When U3Fe2Ge7 in Cmmm, orthorhombic is calculated with r2SCAN meta-GGA, the mass density is 9.96 g/cc.